[r2SCAN] AgAl (space group P-6m2, #187), (1,1) superlattice: electronic DOS in a window of about ±0.4 eV centered on the Fermi energy = 0.233 states/eV per atom, modulus of rigidity (Hill average) = 38.87 GPa, Young's modulus E in the Hill approximation = 103.7 GPa, Hill-averaged Poisson ratio = 0.334, polycrystalline longitudinal elastic wave velocity vl = 4.785 km/s, polycrystalline transverse sound velocity = 2.387 km/s
[PET-OMAD-S (machine-learned potential)] NbHfCS (space group P-6m2, #187): elastic modulus C44 = 144.4 GPa, Hill-averaged Poisson ratio = 0.244, polycrystalline longitudinal elastic wave velocity vl = 5.925 km/s, polycrystalline transverse sound velocity = 3.449 km/s, Debye temperature from elastic constants = 473.9 K
[rev-vdW-DF2] HfSSe, isolated sheet, bilayer, parallel stacking, Se over S (remark: doubtful): E_vac − E_VBM = 5.89 eV
[HSE06] CoZrGe (space group Pnma, #62): electronic DOS in a window of about ±0.4 eV centered on the Fermi energy = 0.457 states/eV per atom
[r2SCAN] TaNi (space group Pmma): calculated density = 14.16 g/cm³, mean nearest-neighbour (NN) spacing = 2.602 Å, lattice constant a = 4.411 Å, b = 2.725 Å, c-axis lattice parameter = 4.676 Å, Ni–neighbour distance averaged over the 12 closest atoms = 2.700 Å
[PET-OMat-S (machine-learned potential)] Ag2YbLiSbP (space group P3m1, #156), (1,1) superlattice: modulus of rigidity (Hill average) = 26.18 GPa, Young's modulus E in the Hill approximation = 69.99 GPa, max. Γ phonon freq. (computed cell) = 340.6 cm^-1, Hill-averaged Poisson ratio = 0.337, polycrystalline longitudinal elastic wave velocity vl = 3.706 km/s, polycrystalline transverse sound velocity = 1.838 km/s
[optB88-vdW] Al2PtPdLaAg (space group P2/c, #13), (2,2) superlattice: electronic DOS in a window of about ±0.4 eV centered on the Fermi energy = 0.528 states/eV per atom
[PBEsol] AlPt2Ca2 (space group Immm, #71): electronic DOS in a window of about ±0.4 eV centered on the Fermi energy = 0.431 states/eV per atom
[HSE06] GaYCO (space group P63mc, #186): volume per atom = 13.6 Å³ per atom
[SCAN] AlHfTi6 (space group P-6m2, #187), (1,1) superlattice (remark: doubtful: it includes the strain energy of another functional's geometry): formation energy = -0.08 eV per atom
[r2SCAN] CrAs2 (space group P63/mmc, #194): formation energy = 0.05 eV per atom
[HSE06+D3(BJ)] TaSeS (space group Cm): calculated band gap Eg = 0.00 eV; vs expt.: TaSeS (1T, P-3m1): band gap = 0 eV (a metal, no gap)
[LDA] ordered LiTa0.5Nb0.5FeSn (space group P-4m2, #115), (1,1) superlattice: reciprocal of the direction-averaged inverse hole effective mass = 0.911 m_0
[LDA] CrMoAs4 (space group P-3m1), 2 + 2 superlattice: volume per atom = 17.3 Å³ per atom
[PBEsol] Mo3Cr3Ge2 (space group R-3, #148), (2,2) superlattice: volume per atom = 13.3 Å³ per atom
[PBEsol] SnNi4U (space group F-43m, #216): formation energy = -0.23 eV per atom
[PBEsol] Ag2BaSbAs (space group I4mm, #107), (3,3) superlattice: electronic DOS in a window of about ±0.4 eV centered on the Fermi energy = 0.357 states/eV per atom
[r2SCAN-L] CuNi3 (space group Imm2, #44): calculated band gap Eg = 0.00 eV
[r2SCAN+D3(BJ)] Ir2V (space group C2/m, #12): electronic DOS in a window of about ±0.4 eV centered on the Fermi energy = 0.868 states/eV per atom
[r2SCAN] LuLaCa4Ge2N2 (space group P4/mmm, #123), (1,1) superlattice: calculated density = 4.917 g/cm³, mean nearest-neighbour (NN) spacing = 2.560 Å, lattice constant a = 4.758 Å, c-axis lattice parameter = 9.661 Å, La–neighbour distance averaged over the 2 closest atoms = 2.552 Å, Lu–neighbour distance averaged over the 2 closest atoms = 2.278 Å
[PBEsol] AlTiNa2Te4 (space group P-3m1, #164), (1,1) superlattice: volume per atom = 26.1 Å³ per atom
[MACE-MPA-0 (machine-learned potential)] CaLiCl3 (space group R3c, #161): elastic modulus C44 = 8.83 GPa, Hill-averaged Poisson ratio = 0.170, polycrystalline longitudinal elastic wave velocity vl = 3.560 km/s, polycrystalline transverse sound velocity = 2.245 km/s, Debye temperature from elastic constants = 254.0 K
[PBEsol] W2C3 (space group Cmcm, #63): formation energy = 0.81 eV per atom
[rSCAN] WB2 (space group R-3m) (remark: doubtful: it includes the strain energy of another functional's geometry): formation energy = -0.34 eV per atom
[PBEsol] PtPdSi (space group P4/nmm, #129), (1,1) superlattice: Debye temperature from elastic constants = 317.7 K
[AM05] Ru2CoSb (space group P4/mmm, #123) (remark: not the ground state): electronic DOS in a window of about ±0.4 eV centered on the Fermi energy = 1.444 states/eV per atom, spin polarization P close to the Fermi level = -34.39 %, maximum local spin moment = 1.351 μ_B
[PBE0@PBE] LiBC (space group P63/mmc, #194): calculated band gap Eg = 2.20 eV
[sX-LDA] Te2As2S, isolated sheet, bilayer, parallel stacking, Te over S: calculated band gap Eg = 0.99 eV
[r2SCAN+rVV10] NiCoZr2Ge2 (space group Pmc21, #26), (1,1) superlattice: formation energy = -0.76 eV per atom
[TASK] PdV2 (space group P4/nmm, #129): reflectance (589 nm) = 62.74 %, refractive index at 589 nm = 3.676, extinction coefficient at 589 nm = 4.194, refractive index at 193 nm = 0.973, extinction coefficient at 193 nm = 2.389
[HSE06] PtIrSi2 (space group Pmc21, #26), (1,1) superlattice: electronic DOS in a window of about ±0.4 eV centered on the Fermi energy = 0.111 states/eV per atom
[r2SCAN] Ag2AsPSe2 (space group P21/m, #11), (1,1) superlattice (remark: doubtful: the average over energy may be far from the value at the Fermi level itself, and can even change the other way): electronic DOS in a window of about ±0.4 eV centered on the Fermi energy = 0.152 states/eV per atom